{"formula": "Ru (0001), bare", "case": "reaction [C5H14NSi]* + TiBr4 → Br* + [C5H14NSi]TiBr3* at a full inhibitor layer of (dimethylamino)trimethylsilane (bound by SiMe3(NMe2) → SiC5H14N* + ½ H2; 1.9 per nm²), 1.57 nm² surface unit cell, gas-phase pressure of 10 Pa", "xc": "transition-state theory on r²SCAN+rVV10", "remark": "not checked against measurements; from a constrained structure, not a true saddle; the adsorbed precursor is ionized, so this holds only at about one per cell; the product can fall back, so it assumes a further step that takes 1 s; the rate leaves out the wait in a deeper state, so may be far too fast; the top may be a constrained point on the way into the layer; with estimated vibrations", "log10 of the site-normalised net rate (s⁻¹) at 250 °C, parallel reactions not considered": -3.5, "log10 of the site-normalised net rate (s⁻¹) at 400 °C, parallel reactions not considered": -5.7, "log10 of the site-normalised net rate (s⁻¹) at 550 °C, parallel reactions not considered": -7.0}
{"formula": "β-Si3N4(0001) with 6.0 OH and 6.0 NH per nm², carrying the product of O-H* + Mo(C6H6)2 → O-Mo(C6H6)(C6H6·H)*", "case": "reaction Mo(C6H6)(C6H6·H)* + H2 → MoH(C6H6)(C6H6·H)* + H* (with that H on an atom that held the fragment), 1.50 nm² surface unit cell, gas-phase pressure of 10 Pa", "xc": "transition-state theory on optB88-vdW//r²SCAN+rVV10", "remark": "not checked against measurements; a by-product's leaving isn't counted; a higher saddle may lie on the way; a lower path may exist; a product has no bond to the surface, and might desorb; other bonds change too; the product can fall back, so it assumes a further step that takes 1 s; the slab has a lower form; with estimated vibrations", "log10 of the site-normalised net rate (s⁻¹) at 150 °C, parallel reactions not considered": -7.7, "log10 of the site-normalised net rate (s⁻¹) at 250 °C, parallel reactions not considered": -7.8, "log10 of the site-normalised net rate (s⁻¹) at 350 °C, parallel reactions not considered": -8.3, "log10 of the site-normalised net rate (s⁻¹) at 450 °C, parallel reactions not considered": -8.7}